Calculated properties

DD-PBE0 on r²SCAN geometries gives one excess Pb atom in hydrogenated a-SiN at 20 at.% H (total charge 0, sample mean over the set of cells) (remark: not checked against measurements; the glass is a bond-switching model; a saddle is unconfirmed; the guest binds to a flaw of the glass in some cells; a lower path may be missing) a barrier to migrate 10 Å from its lowest site of 3.43 eV.
HSE06 predicts that boron interstitial near the heterointerface of an amorphous Al₂O₃ film on amorphous InGa₃Zn₂O₈ (1.4 Å into the amorphous InGa3Zn2O8 from interface 2, bonded to 4 O at charge +3, bonded to 1 Ga + 2 O at charge +1, Fermi level at the VBM of amorphous InGa3Zn2O8, against α-rhombohedral B) (remark: one site in one model; includes a wider rearrangement of the stack; not converged with the cell's size; an unsure charge correction; its depth differs with its charge; not checked against measurements) has a formation energy (charge +3) of -10.61 eV.